formula & case & theory & remark & result \\
\hline
O interstitial near the amorphous Al2O3/amorphous In3GaZn2O8 interface & 2.3 Å deep into amorphous Al2O3 (interface 1), Q = +2 bonded to 2 O, Q = -2 bonded to 1 Al + 1 In + 1 Zn & HSE & one site in one model; the glass itself may hold the carrier; not converged with the cell's size; its depth differs with its charge; this method missed its lab check & (+2/+1) charge transition level above the VBM of amorphous In3GaZn2O8 0.73 eV; EC − Et (+2/+1, a-In3GaZn2O8) 1.54 eV; (+2/+1) charge transition level above the VBM of amorphous Al2O3 0.55 eV; EC − Et (+2/+1, a-Al2O3) 4.88 eV \\
In_Hf point defect close to the interface of amorphous HfO2 on amorphous In3GaZn2O8 & d = 1.2 Å from interface 2 into a-HfO2, local coordination 6 × O & HISS & one site in one model; a metastable level in HSE06; the same calculation in HSE06 missed its lab check & (0/-1) charge transition level above the VBM of amorphous In3GaZn2O8 1.46 eV \\